Simulation summary

At the DFT (PBEsol) level, Cd4Zn2SSe5 (space group P3m1) shows a formation energy of -0.60 eV/atom.